Calculated properties

rev-vdW-DF2 gives Sn2PI (Pmc21, #26) (-2.25% biaxial strain in the (100) plane) a longest Sn bond length in the first coordination shell of 2.692 Å and a strain perpendicular to the (100) plane of 1.850 %. r²SCAN+D3(BJ) predicts that TiSnSe4 (P2/m, #10) (-3% biaxial strain in the (100) plane) has a longest Sn bond length in the first coordination shell of 2.694 Å and a strain perpendicular to the (100) plane of 3.660 %. GGA-PBEsol predicts that Sn9Si7 (Cmm2) (-0.8% biaxial strain in the (001) plane) has a longest Sn bond length in the first coordination shell of 2.769 Å and a strain perpendicular to the (001) plane of 0.736 %. GGA-PBEsol gives Cu6GaSn (Pmm2) (-1.6% biaxial strain in the (001) plane) a longest Sn bond length in the first coordination shell of 2.707 Å and a strain perpendicular to the (001) plane of 1.882 %.